Within HSE06, InAl3Sb2As2 (space group R3m) is found to have an atomic volume of 27.3 Å³ per atom.
Within MACE-MPA-0 (machine-learned potential), Hf3RhNi2Al3 (space group P-62m) is found to have an atomic volume of 16.2 Å³ per atom.
BaZn2Bi2 (space group P-3m1) was studied in BEEF-vdW, where its atomic volume equals 33.2 Å³ per atom.
Within r2SCAN+D3(BJ), Ca6SO2F6 (space group P-31m, trigonal) is found to have an atomic volume of 14.7 Å³ per atom.